First-principles data

According to rVV10, C14H24N2NiO15P4 (space group C2/c) (under 4 GPa) has a maximum atom-resolved spin moment of 1.582 μ_B.